compound, symmetry, system, theory, result, experimental value
BaO2, Cmcm, -1.2% uniaxial strain along [010], PBEsol, lowest optical phonon at the zone centre (negative if imaginary) 92.03 cm⁻¹; mean electronic relative permittivity 3.192; long-wavelength refractive index (mean over directions) 1.787, "unstrained BaO2 (I4/mmm): refractive index 1.85 (at 589 nm, greatest principal value)"
SrAl₂H₂, "P3̄m1, #164", -, revTPSS, density of states within about 0.2 eV of the Fermi level 0.055 states/eV per atom, -